pristine W(110), Ni atom (in C3NiO3; bonded to 3 C, and to 3 W of the surface) of the adsorbed product of the step Ni(CO)4 → Ni(CO)3* + CO*, coverage 0.88 per nm²; r2SCAN+rVV10 (remark: the product may have lower forms); d_min(Ni–C): 1.78 Å; longest Ni–C bond length: 1.93 Å; shortest Ni–W bond length to the surface: 2.60 Å; distance from Ni to the farthest surface W atom bonded to it: 2.66 Å; Δz above the uppermost heavy atom of the adsorbate-free surface: 2.0 Å